Simulation summary

| crystal | symmetry | functional | calculated band gap [eV] |
|---|---|---|---|
| Be5TiN4 | P63/mmc | HSE06 hybrid DFT | 1.17 |